| Formula | Symmetry | Theory | Result | lab value |
|---|---|---|---|---|
| tetragonal silver iodide | P4/nmm, tetragonal | r²SCAN+rVV10 | band gap pressure coefficient -114 meV/GPa; calculated dE_g/d ln V 1.96 eV; calculated change in the smallest direct energy gap per unit volumetric strain 1.96 eV; bulk modulus (K) 17.1 GPa | AgI (B4, P63mc): bulk modulus = 24 GPa (295 K) |
| C15H17ClN2O | P-1 | r²SCAN+rVV10 | band gap pressure coefficient -61.2 meV/GPa; calculated dE_g/d ln V 0.85 eV; calculated change in the smallest direct energy gap per unit volumetric strain 0.70 eV; bulk modulus (K) 13.9 GPa | - |
| rhombohedral Al7 Te10 | R32, rhombohedral | r²SCAN+rVV10 | band gap pressure coefficient 50.7 meV/GPa; calculated dE_g/d ln V -1.19 eV; calculated change in the smallest direct energy gap per unit volumetric strain -1.77 eV; bulk modulus (K) 23.5 GPa | - |
| Bi4ZnO9 | P2/c | DFT (r2SCAN) | band gap pressure coefficient 28.0 meV/GPa; calculated dE_g/d ln V -2.35 eV; calculated change in the smallest direct energy gap per unit volumetric strain -2.41 eV; bulk modulus (K) 84.1 GPa | - |
| orthorhombic silver tricyanomethanide (AgC4N3) | Ima2, orthorhombic | r²SCAN+rVV10 | band gap pressure coefficient -63.4 meV/GPa; calculated dE_g/d ln V 1.35 eV; calculated change in the smallest direct energy gap per unit volumetric strain 1.38 eV; bulk modulus (K) 21.3 GPa | - |
| Cu5O2(AsO4)2 | P-1 | DFT (r2SCAN) | band gap pressure coefficient -17.6 meV/GPa; calculated dE_g/d ln V 1.32 eV; calculated change in the smallest direct energy gap per unit volumetric strain 0.49 eV; d(log moment)/d(log volume) 0.08; bulk modulus (K) 74.8 GPa | - |
| α-silver metavanadate | - | DFT (r2SCAN) | band gap pressure coefficient -40.1 meV/GPa; calculated dE_g/d ln V 1.43 eV; calculated change in the smallest direct energy gap per unit volumetric strain 2.34 eV; bulk modulus (K) 35.7 GPa | - |
| rhombohedral As1 Fe1 Mg2 O6 | R3, rhombohedral | r²SCAN+U | band gap pressure coefficient 6.4 meV/GPa; calculated dE_g/d ln V -1.19 eV; calculated change in the smallest direct energy gap per unit volumetric strain -1.55 eV; d(log moment)/d(log volume) 0.01; bulk modulus (K) 186 GPa | - |